| Crystal | System | Functional | Remark | C 1s core-level binding energy (CLBE, from the surface's pre-adsorption vacuum level, aligned to one measured peak) [eV] |
|---|---|---|---|---|
| amorphous HfO2 with 6.7 F per nm² | C atom (bonded to 3 H and C) of intact adsorbed EtOH, coverage 0.84 per nm² | r2SCAN ΔSCF on r2SCAN+rVV10 geometries | its lab check passed, but had no case like this; one small patch, and a learned potential made the glass; the surface is metastable, as it has a lower form; a bond of the surface opens | 290.84 |
| a-SiO2 with OH coverage of 4.1 nm⁻² | C atom (in C2H5OSi; bonded to 3 H and C) of the adsorbed product of the step O-H* + (O)2Si(OEt)2* → (O)3Si(OEt)* + EtOH (earlier: Si(OEt)4 binds at O-H and loses OEt as EtOH, then the grafted group loses OEt as EtOH to another O-H), surface coverage 0.69 nm⁻² | PBEsol ΔSCF on r2SCAN+rVV10 geometries | its lab check passed, but had no case like this; one small patch, and a learned potential made the glass; the surface is metastable, as it has a lower form; the product may have lower forms | 290.31 |
| amorphous Al2O3 with 7.2 OH per nm² | C atom (bonded to O and 2 C; one of 2 alike) of intact adsorbed 2,2,6,6-tetramethyl-3,5-heptanedione (enol), coverage 0.45 per nm² | r2SCAN ΔSCF on r2SCAN+rVV10 geometries | its lab check passed, but had no case like this; one small patch, and a learned potential made the glass; the surface is metastable, as it has a lower form; less sure, as electrons probably drifted into a level that the hole pulls down | 292.64 |
| anatase TiO2(001) hydroxylated to 4.7 terminal OH groups/nm² | C atom (bonded to 3 H and C) of intact adsorbed EtOH, surface coverage 0.78 nm⁻² | HSE06 ΔSCF on r2SCAN+rVV10 geometries | the real surface's full reconstruction is left out | 290.53 |